Calculated properties

We ran DFT (LDA) on wurtzite GaN containing 33.3 at.% lanthanum relative to total cations ((0001) film, -1% epitaxial strain, one Ga32La16N48 SQS supercell) (remark: not checked against measurements) and found that its unit-cell parameter a is 3.361 Å and its c lattice parameter is 5.516 Å.
We ran r2SCAN+rVV10 on SiH3(NMe2) adsorbed on bare Rh(111) (coverage 1.01 per nm², reacted: split into SiC2H6N (on Rh) and 3 × H (on Rh), 3 Si-H bonds opened) (remark: this method missed its lab check) and found that its E_ads for reactive adsorption from the gas phase (negative if exothermic) is -4.53 eV.
When an N atom (bonded to 2 C and Ti, and to Ga of the surface) of intact adsorbed Ti(NMe2)4 on amorphous InGaZnO4 with a surface OH density of 6.9 nm⁻² (at a coverage of 0.86/nm²) is calculated with r2SCAN ΔSCF on r2SCAN+rVV10 geometries (remark: not checked against measurements; one small patch, and a learned potential made the glass; the surface is metastable, as it has a lower form), the N 1s binding energy minus that of N bonded to 2 C and Ti in gas-phase Ti(NMe2)4 is 0.42 eV, the initial-state part of the N 1s shift (relative to N bonded to 2 C and Ti in gaseous Ti(NMe2)4) is 1.25 eV and the final-state (screening) part of the N 1s shift (relative to N bonded to 2 C and Ti in gaseous Ti(NMe2)4) is -0.83 eV.
When Sb on Si's site in C54 TiSi2 (space group Fddd) is calculated with RPBE (remark: not checked against measurements), the lowest principal value of the force dipole tensor (positive when it dilates the crystal) is 8.2 eV, the P2, elastic dipole tensor eigenvalue with P1 ≤ P2 ≤ P3 (positive for expansion) is 8.6 eV and the highest principal component of the elastic dipole tensor, P_max (positive for expansion of the host) is 9.5 eV.
When a nearest-neighbor O(N)–V(Ga) pair in gallium(III) nitride (charge -1, spin 1/2, about C1 symmetry, nucleus: N with 4 Ga at 1.95 to 1.96 Å, 2.98 Å from the atom with the most spin) is calculated with DFT-HSE06, the a_iso(¹⁴N) is 4.29 MHz, the nitrogen-14 anisotropic hyperfine parameter (A∥ − a)/2 is 2.11 MHz, the e²Qq/h (¹⁴N) is 0.08 MHz, the local spin population from Voronoi analysis is 0.036 electrons, the s-projected spin magnetization within the atom's PAW sphere is 0.002 electrons and the p-projected spin magnetization within the atom's PAW sphere is 0.027 electrons.
We ran r2SCAN+rVV10//rev-vdW-DF2 on TiNI3 on the N/Ti-terminated (100) surface of TiN (remark: the same calculation in rev-vdW-DF2 missed its lab check) and found that its E_form using solid Ti and HI, NH3 and H2 gases as references is -7.36 eV.
When a Ge dangling bond (backed by three Ge) near the interface of GeO2 on Ge(001) (model 2) (2.3 Å into the Ge from interface 1) is calculated with DFT-r2SCAN (remark: one site in one model; one charge is only metastable; the same calculation in HSE06 failed its lab check on Si and SiC), the thermodynamic transition level ε(+1/0) relative to the Ge valence band maximum is -0.43 eV and the thermodynamic transition level ε(0/-1) relative to the Ge valence band maximum is -0.21 eV.
We ran DFT-r2SCAN on a nearest-neighbor V(O)–H(i) pair in monoclinic hafnium dioxide (+1 charge state, on the oxygen site with 3 hafnium neighbors between 2.04 and 2.14 Å) (remark: such values missed their lab check; the H fills the vacancy) and found that its initial-state O 1s core-level binding energy shift relative to the pristine crystal for an atom 2.4 Å from the defect center is 0.50 eV, its initial-state O 1s core-level binding energy shift relative to the pristine crystal for an atom 2.5 Å from the defect center is 0.37 eV, its initial-state O 1s BE shift vs. the perfect crystal (avg. of 3 atoms, 2.7 Å from defect center) is 0.29 eV, its initial-state O 1s core-level binding energy shift relative to the pristine crystal for an atom 2.8 Å from the defect center is 0.29 eV, its initial-state O 1s BE shift vs. the perfect crystal (avg. of 3 atoms, 2.9 Å from defect center) is 0.23 eV and its initial-state O 1s core-level binding energy shift relative to the pristine crystal for an atom 3.3 Å from the defect center is 0.21 eV.